Calculated properties

[r²SCAN ΔSCF on r²SCAN+rVV10 geometries] clean anatase-TiO2(101) slab, C atom (bonded to H and 2 C) of intact adsorbed hexafluoroacetylacetone (enol), areal coverage of 0.86 per square nanometer (remark: not checked against measurements; at best metastable, as a reacted form is lower): C 1s BE shift from C bonded to H and 2 C in Hhfac vapor = -2.02 eV, initial-state part of the C 1s shift (relative to C bonded to H and 2 C in gaseous Hhfac) = -0.38 eV, final-state (screening) part of the C 1s shift (relative to C bonded to H and 2 C in gaseous Hhfac) = -1.64 eV
[r²SCAN ΔSCF on HSE06 geometries] nitrided SiO2 on the polar faces of 4H-SiC, C atom (bonded to 4 Si at 1.89 to 1.90 Å; 3.2 Å from the defect's centre; 3.2 Å into the 4H-SiC from the interface at the C face (000-1) of 4H-SiC) at interstitial H (charge +1; 2.3 Å into the 4H-SiC from the interface at the C face (000-1) of 4H-SiC) in a stack (remark: atoms' shifts narrowly missed their lab check; one small model of the interface): ΔBE (C 1s, same atom, with defect minus without) = 0.27 eV
[r²SCAN ΔSCF on r²SCAN+rVV10 geometries] α-cristobalite SiO2(101) surface with 4.9 single silanol groups per nm², C atom (in C2H6Al; bonded to 3 H and C) of the adsorbed product of the step O-AlEt2* → O-AlHEt* + CH2=CH2 (earlier: AlEt3 monomer binds at O-H and loses Et as C2H6), areal coverage of 0.61 per square nanometer (remark: not checked against measurements; the product may have lower forms): E_B(C 1s) − E_B(C 1s of C bonded to 3 H and C in gaseous AlEt3) = -0.70 eV, initial-state C 1s CLS vs. C bonded to 3 H and C in gas-phase AlEt3 = -0.10 eV, final-state (screening) contribution to the C 1s binding-energy shift relative to C bonded to 3 H and C in gaseous AlEt3 = -0.60 eV
[RPBE ΔSCF on r²SCAN+rVV10 geometries] pristine Ru(0001), C atom (bonded to 3 H and C; one of 4 alike) of intact adsorbed Zr(NEtMe)4, areal coverage of 0.63 per square nanometer (remark: not checked against measurements): core-level C 1s binding-energy shift (relative to C bonded to 3 H and C in gaseous Zr(NEtMe)4, after adding the adsorbate-free surface's work function) = -0.49 eV
[RPBE ΔSCF on r²SCAN+rVV10 geometries] bare Cu(111), C atom (bonded to 2 C and Co, and to Cu of the surface) of intact adsorbed dicobalt hexacarbonyl tert-butylacetylene, coverage 0.67 per nm² (remark: not checked against measurements; partly dissociated, with a bond stretched by over 18%): core-level C 1s binding-energy shift (relative to C bonded to 2 C and 2 Co in gaseous CCTBA, after adding the adsorbate-free surface's work function) = -2.29 eV
[r²SCAN ΔSCF on r²SCAN+rVV10 geometries] OH- and H-passivated Si(100)-2×1 (one of each per dimer, OH lining one side of the row and H the other), C atom (bonded to 3 H and N; one of 4 alike) of intact adsorbed Hf(NEtMe)4, areal coverage of 0.42 per square nanometer (remark: not checked against measurements; the surface is metastable, as it has a lower form; at best metastable, as a reacted form is lower): C 1s binding-energy shift relative to gas-phase Hf(NEtMe)4 (C bonded to 3 H and N), averaged over 4 atoms of this kind = -1.01 eV, initial-state component of the C 1s core-level shift (CLS) with respect to C bonded to 3 H and N in the free Hf(NEtMe)4 molecule, averaged over the 4 such atoms = 0.16 eV, final-state effect on the carbon 1s binding-energy shift relative to carbon bonded to 3 H and N in gas-phase Hf(NEtMe)4, averaged over 4 such sites = -1.17 eV
[PBEsol ΔSCF on r²SCAN+rVV10 geometries] AlN(0001), with three F for every four top Al atoms, C atom (bonded to 3 H and Si, and to Al of the surface; one of 2 alike) of intact adsorbed SiMe3Cl, coverage 1.00 per nm² (remark: not checked against measurements; the slab has an unscreened polarization field; at best metastable, as a reacted form is lower; a bond of the surface opens): ΔE_B(C 1s) relative to C bound to one Si and 3 H in gaseous (CH3)3SiCl = 0.60 eV
[PBEsol ΔSCF on r²SCAN+rVV10 geometries] pristine hexagonal La2O3(0001), C atom (bonded to O and 2 C) of intact adsorbed hexafluoroacetylacetone (enol), areal coverage of 0.83 per square nanometer (remark: not checked against measurements; a little less sure, as it converged slowly): C 1s core-level shift (CLS) with respect to the C atom of the free Hhfac molecule that is bonded to O and 2 C and lies 1.31, 1.36 and 1.52 Å from its heavy neighbours = -2.74 eV
[PBEsol ΔSCF on r²SCAN+rVV10 geometries] amorphous HfO2 with 6.7 OH groups/nm², C atom (in C9H21O3Ti; bonded to 3 H and C; one of 6 alike) of the adsorbed product of the step O-H* + Ti(OiPr)4 → O-Ti(OiPr)3* + iPrOH, areal coverage of 0.84 per square nanometer (remark: not checked against measurements; one small patch, and a learned potential made the glass; the product may have lower forms): core-level C 1s binding-energy shift (relative to C bonded to 3 H and C in gaseous Ti(OiPr)4) = -0.74 eV
[r²SCAN ΔSCF on r²SCAN+rVV10 geometries] OH- and H-passivated Ge(100)-2×1 (one of each per dimer, OH lining one side of the row and H the other), C atom (in C6H18N3Sn; bonded to 3 H and N; one of 6 alike) of the adsorbed product of the step O-H* + Sn(NMe2)4 → O-Sn(NMe2)3* + HNMe2, areal coverage of 0.78 per square nanometer (remark: not checked against measurements; the product may have lower forms): C 1s binding energy shift with respect to C bound to 3 H and one N in gas-phase TDMASn = -0.66 eV, initial-state contribution to ΔE_B(C 1s), referenced to the C site with one N and 3 H neighbors in Sn[N(CH3)2]4(g) = 0.58 eV, final-state contribution to the C 1s core-level shift vs. C bonded to 3 H and N in gas-phase Sn(NMe2)4 = -1.24 eV
[CCSD(T) with a fixed core hole on r²SCAN+rVV10 geometries] gaseous ethanol (EtOH), C atom (bonded to 2 H, O and C), isolated molecule: C 1s binding energy shift relative to C bonded to 4 H in gas-phase CH4 = 1.46 eV
[r²SCAN ΔSCF on r²SCAN+rVV10 geometries] clean (100) surface of MgO, C atom (bonded to 3 H and N; one of 8 alike) of intact adsorbed Sn(NMe2)4, areal coverage of 0.71 per square nanometer (remark: not checked against measurements): C 1s binding energy shift with respect to C bound to 3 H and one N in gas-phase TDMASn = -0.78 eV, initial-state contribution to ΔE_B(C 1s), referenced to the C site with one N and 3 H neighbors in Sn[N(CH3)2]4(g) = 0.16 eV, final-state contribution to the C 1s core-level shift vs. C bonded to 3 H and N in gas-phase Sn(NMe2)4 = -0.94 eV
[RPBE ΔSCF on r²SCAN+rVV10 geometries] Pt(111)-(2×2) with 0.25 ML of O in fcc sites, C atom (in C9H15Pt; bonded to H, 2 C and Pt; one of 3 alike) of the adsorbed product of the step Pt(MeCp)Me3 → C9H15Pt* + H* (Pt(MeCp)Me3 dissociates at a C-H bond of the ring's methyl), areal coverage of 0.94 per square nanometer (remark: not checked against measurements; the program warned about the relaxation's electronic state; the product may have lower forms): core-level C 1s binding-energy shift (relative to C bonded to H, 2 C and Pt in gaseous Pt(MeCp)Me3, C-C 1.43 Å, C-Pt 2.33 Å, after adding the adsorbate-free surface's work function) = -0.09 eV
[PBEsol ΔSCF on r²SCAN+rVV10 geometries] bare (111) slab of bixbyite-phase Y2O3, C atom (in CH3O; bonded to 3 H and O) of reacted MeOH (split into CH3O (on Y) and H (on O)), areal coverage of 0.52 per square nanometer (remark: not checked against measurements; other products may be lower): shift in carbon 1s binding energy from that of C bonded to 3 H and O in methanol vapor = -1.28 eV
[PBEsol ΔSCF on r²SCAN+rVV10 geometries] β-Si3N4(0001) (6.0 NH2/nm², 6.0 NH/nm²), C atom (in C9H24N3Zr; bonded to 2 H, N and C; one of 3 alike) of the adsorbed product of the step N-H* + Zr(NEtMe)4 → N-Zr(NEtMe)3* + HNEtMe, areal coverage of 0.67 per square nanometer (remark: not checked against measurements; the product may have lower forms): core-level C 1s binding-energy shift relative to C bonded to 2 H, N and C in gaseous Zr(NEtMe)4 = -1.35 eV
[r²SCAN ΔSCF on r²SCAN+rVV10 geometries] clean C54-TiSi2(001), C atom (bonded to 2 C and N; one of 2 alike) of intact adsorbed benzotriazole, areal coverage of 0.64 per square nanometer (remark: not checked against measurements; the thin slab distorts; the surface is metastable, as it has a lower form): core-level C 1s binding-energy shift (relative to C bonded to N and 2 C in gaseous benzotriazole, a mean over 2 such atoms, after adding the adsorbate-free surface's work function) = -1.99 eV, initial-state part of the C 1s shift (relative to C bonded to N and 2 C in gaseous benzotriazole, a mean over 2 such atoms, after adding the adsorbate-free surface's work function) = 0.37 eV, final-state (screening) part of the C 1s shift (relative to C bonded to N and 2 C in gaseous benzotriazole, a mean over 2 such atoms, after adding the adsorbate-free surface's work function) = -2.36 eV
[RPBE ΔSCF on r²SCAN+rVV10 geometries] pristine Al(111), C atom (in C5H7O2; bonded to O and 2 C; one of 2 alike) of the adsorbed product of the step Cu(acac)2 → Cu(acac)* + acac*, areal coverage of 0.91 per square nanometer (remark: not checked against measurements; the product may have lower forms): work-function-corrected C 1s binding energy shift vs. C with 4 bonded H neighbours in CH4 vapour (Φ of the adsorbate-free surface added) = -1.29 eV
[r²SCAN ΔSCF on r²SCAN+rVV10 geometries] clean, distorted cubic TaN(100) surface, C atom (bonded to O and Co, and to Ta of the surface; one of 4 alike) of intact adsorbed dicobalt hexacarbonyl tert-butylacetylene, areal coverage of 0.65 per square nanometer (remark: not checked against measurements; the thin slab distorts; the surface is metastable, as it has a lower form; a lower magnetic state wasn't used; partly dissociated, with a bond stretched by over 18%; the slab is probably too thin, so it may be 0.4 eV off): core-level C 1s binding-energy shift (relative to C bonded to O and Co in gaseous CCTBA, a mean over 6 such atoms, after adding the adsorbate-free surface's work function) = -4.93 eV, initial-state part of the C 1s shift (relative to C bonded to O and Co in gaseous CCTBA, a mean over 6 such atoms, after adding the adsorbate-free surface's work function) = -1.72 eV, final-state (screening) part of the C 1s shift (relative to C bonded to O and Co in gaseous CCTBA, a mean over 6 such atoms, after adding the adsorbate-free surface's work function) = -3.21 eV
[PBEsol ΔSCF on r²SCAN+rVV10 geometries] pristine Mo(110), C atom (bonded to O and Co, and to 3 Mo of the surface; one of 4 alike) of intact adsorbed dicobalt hexacarbonyl tert-butylacetylene, areal coverage of 0.65 per square nanometer (remark: not checked against measurements; partly dissociated, with a bond stretched by over 18%): core-level C 1s binding-energy shift (relative to C bonded to O and Co in gaseous CCTBA, a mean over 6 such atoms, after adding the adsorbate-free surface's work function) = -3.62 eV
[r²SCAN ΔSCF on r²SCAN+rVV10 geometries] clean CoSi2(111) with the surface stacking sequence Si/Co/Si, C atom (bonded to 3 H and N; one of 6 alike) of intact adsorbed HfCp(NMe2)3, areal coverage of 0.91 per square nanometer (remark: not checked against measurements; partly dissociated, with a bond stretched by over 18%): C 1s CLS (ref.: C bonded to 3 H and N in HfCp(NMe2)3 gas, WF of adsorbate-free surface added) = -0.14 eV, initial-state part of the C 1s shift (relative to C bonded to 3 H and N in gaseous HfCp(NMe2)3, after adding the adsorbate-free surface's work function) = 1.82 eV
[PBEsol ΔSCF on r²SCAN+rVV10 geometries] amorphous Al2O3 bearing 7.2 fluorine atoms per square nanometer, C atom (bonded to 2 O) of intact adsorbed CO2, areal coverage of 0.90 per square nanometer (remark: not checked against measurements; one small patch, and a learned potential made the glass; the surface is metastable, as it has a lower form; less sure, as electrons probably drifted into a level that the hole pulls down): C 1s binding energy shift relative to C bonded to 2 O in gas-phase CO2 = 0.65 eV
[r²SCAN ΔSCF on r²SCAN+rVV10 geometries] clean (110) surface of RuAl, C atom (bonded to 3 H and C) of intact adsorbed EtNH2, areal coverage of 1.00 per square nanometer (remark: not checked against measurements): core-level C 1s binding-energy shift (relative to C bonded to 3 H and C in gaseous EtNH2, after adding the adsorbate-free surface's work function) = -0.94 eV, initial-state part of the C 1s shift (relative to C bonded to 3 H and C in gaseous EtNH2, after adding the adsorbate-free surface's work function) = 1.64 eV, final-state (screening) part of the C 1s shift (relative to C bonded to 3 H and C in gaseous EtNH2, after adding the adsorbate-free surface's work function) = -2.58 eV
[PBEsol ΔSCF on r²SCAN+rVV10 geometries] bare Ir(111), C atom (bonded to 3 H and C) of intact adsorbed HNEtMe, coverage 0.98 per nm² (remark: not checked against measurements): core-level C 1s binding-energy shift (relative to C bonded to 3 H and C in gaseous HNEtMe, after adding the adsorbate-free surface's work function) = -0.60 eV
[HSE06 ΔSCF on r²SCAN+rVV10 geometries] fluorinated hexagonal (wurtzite) ZnO(10-10) with a surface F density of 11.9 nm⁻², C atom (bonded to H, N and C; one of 2 alike) of intact adsorbed pyridine, areal coverage of 0.75 per square nanometer (remark: not checked against measurements; the surface is metastable, as it has a lower form; a bond of the surface opens): C 1s CLS vs. C bound to H, N and another C in gas-phase C5H5N = 1.27 eV